fluorite-type scandium dihydride in #225, +3% biaxial strain in the (001) plane by r²SCAN -> calculated bandgap 0.00 eV
silver antimony sulfide (AgSbS2) in #47, +2.4% biaxial strain in the (001) plane by r2SCAN+D4 -> density of states N(E) averaged over approximately E_F ± 0.2 eV 0.553 states/eV per atom, average v_F 5.161 10⁵ m/s
Ir3Te5Se in #8, -1.6% biaxial strain in the (010) plane by PBE -> maximum distance from Ir to its first-shell neighbors 2.717 Å, strain along the (010) plane normal 1.068 %
CdNaHBr2 in #47, at 5 GPa by PBE -> cell parameter a 3.609 Å, cell parameter along the b axis 3.688 Å, unit-cell parameter c 7.678 Å, mass density 4.812 g/cm³, nearest-neighbor distance averaged over all atoms 2.476 Å, average of the 2 shortest interatomic distances from the Cd site 1.805 Å